| Crystal | Case | Theory | Remark | Result |
|---|---|---|---|---|
| amorphous In-Zn oxide (In:Zn = 1:1) | Zn atom (bonded to 4 O at 1.97 to 2.06 Å), defect-free, quenched sample 1 | r²SCAN | such values missed their lab check; a learned potential made the glass | ⁶⁷Zn C_Q 19.5 MHz; η$_{Q}$ 0.59 |
| a-InGaZnO$_{4}$ model prepared by cooling at 270 K/ps | Zn atom (neighbours O at 1.86, 1.94, 2.08 and 2.11 Å; nearest metal In at 3.02 Å; 2.69 Å from the defect) at an O vacancy (charge +2; the missing O was bonded to 1 In, 1 Ga and 1 Zn; nearest metals In at 2.6 Å, Zn at 2.7 Å, Zn at 2.8 Å, Ga at 2.9 Å and In at 3.1 Å) | r²SCAN | such values missed their lab check; a learned potential made the glass; includes a lasting rearrangement of the glass | ⁶⁷Zn C_Q 44.3 MHz; η$_{Q}$ 0.65 |
| amorphous 1:1:2 indium-gallium-zinc oxide | Zn atom (bonded to 6 O; 3.91 Å from the defect) at an O vacancy holding one H (charge -1; as H on metal; the missing O was bonded to 1 In and 2 Zn; nearest metals Zn at 1.6 Å, Zn at 1.9 Å, In at 2.0 Å, Zn at 3.0 Å and Zn at 3.1 Å) | LAK on r2SCAN geometries | such values missed their lab check; a learned potential made the glass; it may ionize in a larger cell; metals trap two of the electrons, and in HSE06 such forms are almost never as stable as charge +1 | ⁶⁷Zn C_Q -17.0 MHz |
| amorphous 2:3:1 indium-gallium-zinc oxide | Zn atom (bonded to 4 O; 3.73 Å from the defect) at an O vacancy holding one H (charge -1; as H on metal; the missing O was bonded to 1 In and 2 Ga; nearest metals Ga at 1.8 Å, Ga at 1.8 Å, In at 2.1 Å, Ga at 3.6 Å and Ga at 3.6 Å) | LAK on r2SCAN geometries | such values missed their lab check; a learned potential made the glass; it may ionize in a larger cell; metals trap two of the electrons, and in HSE06 such forms are almost never as stable as charge +1 | ⁶⁷Zn C_Q 21.5 MHz |
| amorphous 1:3:6 indium-gallium-zinc oxide | Zn atom (bonded to 4 O; 3.08 Å from the defect) at interstitial H (charge +1; as a hydroxyl; nearest metals Zn at 2.5 Å, Zn at 2.5 Å, In at 2.7 Å, Ga at 2.9 Å and Zn at 3.0 Å) | LAK on r2SCAN geometries | such values missed their lab check; a learned potential made the glass; the structure isn't a minimum in HSE06 | ⁶⁷Zn C_Q 34.7 MHz |
| amorphous Ga-Zn-O with Ga:Zn = 1:5 | Zn atom (neighbours O at 1.89, 1.95 and 2.01 Å; H at 1.64 Å; nearest metal Zn at 3.06 Å; 1.64 Å from the defect) at interstitial H (charge -1; as H on metal; nearest metals Zn at 1.6 Å, Zn at 1.8 Å, Zn at 1.9 Å, Zn at 3.3 Å and Zn at 3.4 Å) | LAK on r2SCAN geometries | such values missed their lab check; a learned potential made the glass; usually not the lowest form at this charge | ⁶⁷Zn C_Q 16.1 MHz; η$_{Q}$ 0.79 |
| amorphous 2:1:3 indium-gallium-zinc oxide | Zn atom (bonded to 4 O; 3.85 Å from the defect) at an O vacancy (charge +2; the missing O was bonded to 1 In, 1 Ga and 2 Zn; nearest metals Zn at 2.1 Å, Zn at 2.1 Å, In at 2.4 Å, Ga at 2.6 Å and In at 3.0 Å) | LAK on r2SCAN geometries | such values missed their lab check; a learned potential made the glass | ⁶⁷Zn C_Q 9.1 MHz |
| amorphous In-Ga-Zn oxide (In:Ga:Zn = 1:3:2) | Zn atom (bonded to 4 O; 3.06 Å from the defect) at interstitial H (charge +1; as a hydroxyl; nearest metals Zn at 2.4 Å, Ga at 2.4 Å, In at 2.7 Å, Zn at 3.1 Å and In at 3.1 Å) | LAK on r2SCAN geometries | such values missed their lab check; a learned potential made the glass | ⁶⁷Zn C_Q -13.5 MHz |
| amorphous 3:1:1 indium-gallium-zinc oxide | Zn atom (bonded to 4 O at 1.91 to 2.03 Å) (the lower in coupling of 2 such), quenched sample no. 1, free of defects | HSE06 on r2SCAN geometries | such values missed their lab check; a learned potential made the glass | ⁶⁷Zn C_Q -22.5 MHz |
| amorphous In-Zn-O with In:Zn = 1:2 | Zn atom (bonded to 5 O; 2.85 Å from the defect) at an O vacancy holding one H (charge -1; as H on metal; the missing O was bonded to 4 In; nearest metals In at 1.9 Å, In at 2.2 Å, In at 2.3 Å, In at 2.7 Å and Zn at 2.9 Å) | HSE06 on r2SCAN geometries | such values missed their lab check; a learned potential made the glass; it may ionize in a larger cell; metals trap two of the electrons, and in HSE06 such forms are almost never as stable as charge +1 | ⁶⁷Zn C_Q 13.7 MHz |
| amorphous 3:1:2 indium-gallium-zinc oxide | Zn atom (bonded to 5 O at 2.00 to 2.17 Å), quenched sample no. 3, free of defects | r²SCAN | such values missed their lab check; a learned potential made the glass; the sign means little, as η is near 1 | ⁶⁷Zn C_Q -16.5 MHz; η$_{Q}$ 0.92 |
| amorphous In-Ga-Zn oxide (In:Ga:Zn = 5:1:3) | Zn atom (neighbours O at 1.94, 2.02 and 2.03 Å; H at 1.65 Å; nearest metal Zn at 2.87 Å; 1.65 Å from the defect) at interstitial H (charge -1; as H on metal; nearest metals Zn at 1.7 Å, In at 1.8 Å, Zn at 2.6 Å, Zn at 3.1 Å and Ga at 3.2 Å) | LAK on r2SCAN geometries | such values missed their lab check; a learned potential made the glass; usually not the lowest form at this charge | ⁶⁷Zn C_Q 24.4 MHz; η$_{Q}$ 0.19 |